B1 SrS / revPBE / ω_TO(Γ) 162 1/cm [observed: zone-centre TO phonon 194 cm⁻¹ (NaCl type)]
delafossite LaCuO₂ / revPBE+D3 (remark: the highest polar mode's) / ω_TO(Γ) 597 1/cm
rutile MgF2 (P42/mnm) / BLYP (remark: the highest polar mode's) / ω_TO(Γ) 416 1/cm
chalcopyrite ZnGeP₂ (#122) / revPBE (remark: the highest polar mode's) / ω_TO(Γ) 366 1/cm
O3-LiCoO₂ / revPBE+D3 (remark: the highest polar mode's) / ω_TO(Γ) 533 1/cm
rutile MnF₂ (#136) / RPBE (remark: the highest polar mode's) / ω_TO(Γ) 291 1/cm
rock-salt BaO (#225) / HSE06 / ω_TO(Γ) 95.8 1/cm [observed: zone-centre TO phonon 132 cm⁻¹ (cubic)]
wulfenite (PbMoO₄) (#88) / r2SCAN0 (remark: the highest polar mode's) / ω_TO(Γ) 794 1/cm
zinc-blende AlP / HSE06 / ω_TO(Γ) 443 1/cm [observed: zone-centre TO phonon 439 cm⁻¹ (sphalerite, 298 K)]
AlN / r2SCAN+rVV10 (remark: the highest polar mode's) / ω_TO(Γ) 681 1/cm [observed: zone-centre TO phonon 667 cm⁻¹ (wurtzite, E1, Raman scattering)]
GaAs / HSE06 / ω_TO(Γ) 268 1/cm [observed: zone-centre TO phonon 268 cm⁻¹ ((100) substrate, Raman)]
AlSb (F-43m) / PBEsol / ω_TO(Γ) 311 1/cm [observed: zone-centre TO phonon 39.5 meV (single crystal, 300 K, p-type, infrared reflectivity)]
ilmenite NiTiO₃ / r2SCAN+U (remark: the highest polar mode's) / ω_TO(Γ) 684 1/cm